DFT results

cubic YKFr₂I₆ (Fm-3m) / r²SCAN+rVV10 / volume: 49.1 Å^3/atom
Cu2Au8Zn (C2/m) / DFT (r2SCAN) / N(EF) with SOC: 0.31 per eV per atom